{"compound": "gaseous Ru(N2)⁻", "system": "anion of: (dinitrogen)ruthenium", "method": "ωB97M-V//ωB97X-D3(BJ)", "remark": "spin-contaminated", "multiplicity of the most stable spin state": 2}
{"compound": "gaseous RhCp(NH3)", "system": "name: ammine(cyclopentadienyl)rhodium", "method": "ωB97M-V//ωB97X-D3(BJ)", "multiplicity of the most stable spin state": 3}
{"compound": "gaseous MoMe3⁺", "system": "cation of: trimethylmolybdenum", "method": "ωB97M-V//ωB97X-D3(BJ)", "multiplicity of the most stable spin state": 3}
{"compound": "gaseous Fe(CO)3(NH3)⁺", "system": "cation of: amminetricarbonyliron", "method": "ωB97M-V//ωB97X-D3(BJ)", "remark": "a ground state's spin is unsure", "multiplicity of the most stable spin state": 4}
{"compound": "gaseous ZrCp⁺", "system": "cation of: (cyclopentadienyl)zirconium", "method": "ωB97M-V//ωB97X-D3(BJ)", "multiplicity of the most stable spin state": 3}
{"compound": "gaseous GaMe(NiPr2)⁺", "system": "cation of: (diisopropylamido)(methyl)gallium", "method": "ωB97M-V//ωB97X-D3(BJ)", "multiplicity of the most stable spin state": 1}
{"compound": "gaseous SnCl2(OiPr)⁺", "system": "cation of: dichloro(isopropoxo)tin", "method": "ωB97M-V//ωB97X-D3(BJ)", "remark": "the ion is at best metastable", "multiplicity of the most stable spin state": 1}
{"compound": "gaseous TiF(NMe2)⁺", "system": "cation of: (dimethylamido)fluorotitanium", "method": "ωB97M-V//ωB97X-D3(BJ)", "multiplicity of the most stable spin state": 2}
{"compound": "gaseous Ti(SH)3⁺", "system": "cation of: tris(sulfanyl)titanium", "method": "ωB97M-V//ωB97X-D3(BJ)", "multiplicity of the most stable spin state": 1}
{"compound": "gaseous MoCp(allyl)(CO)", "system": "name: (allyl)(carbonyl)(cyclopentadienyl)molybdenum", "method": "ωB97M-V//ωB97X-D3(BJ)", "remark": "a ground state's spin is unsure", "multiplicity of the most stable spin state": 1}
{"compound": "gaseous Co(NMe2)", "system": "name: (dimethylamido)cobalt", "method": "ωB97M-V//ωB97X-D3(BJ)", "remark": "a ground state's spin is unsure; spin-contaminated", "multiplicity of the most stable spin state": 3}
{"compound": "gaseous RuH(PF3)3", "system": "name: hydridotris(trifluorophosphine)ruthenium", "method": "ωB97M-V//ωB97X-D3(BJ)", "multiplicity of the most stable spin state": 2}
{"compound": "gaseous WMe5⁻", "system": "anion of: pentamethyltungsten", "method": "ωB97M-V//ωB97X-D3(BJ)", "multiplicity of the most stable spin state": 3}
{"compound": "gaseous Ni(PMe3)", "system": "name: (trimethylphosphine)nickel", "method": "ωB97M-V//ωB97X-D3(BJ)", "remark": "a ground state's spin is unsure", "multiplicity of the most stable spin state": 1}
{"compound": "gaseous Sn(vinyl)", "system": "name: vinyltin", "method": "ωB97M-V//ωB97X-D3(BJ)", "multiplicity of the most stable spin state": 2}
{"compound": "gaseous Fe(C4H6)(CO)⁺", "system": "cation of: (butadiene)(carbonyl)iron", "method": "ωB97M-V//ωB97X-D3(BJ)", "multiplicity of the most stable spin state": 4}